Calculated properties

FrRb2Br3 (P-3m1), (10-10) surface, 17.1 Å film by PET-MAD-S 1.6 (machine-learned potential) → E_surf 0.27 J/m²
Sr2MgSO6 (Fm-3m), Cu substituting for Mg, 1 in 4 by r2SCAN meta-GGA → a-axis lattice constant 7.541 Å, avg. dopant–NN distance (6 neighbors) 2.090 Å, atomic volume change ΔΩ/Ω0 0.505 %